Simulation summary

Formula & Space group & Method & Result \\
\hline
Sr2TaVO6 & I4/m & r²SCAN+U & gap slope with pressure -13.5 meV/GPa; calculated gap slope with log volume 2.34 eV; calculated least direct gap slope with log volume 1.78 eV; log moment slope with log volume 0.30; hydrostatic bulk modulus 173 GPa \\
Cu1 N2 Zr4 & #63 & r2SCAN & unscreened plasma energy of free electrons 2.97 eV; least unscreened plasma energy over polarisations 2.35 eV; lowest plasmon 15.93 eV; sunlight absorbed by an opaque piece 47 %; daylight through a 10 nm film 27 %; width of hyperbolic range 0.00 eV \\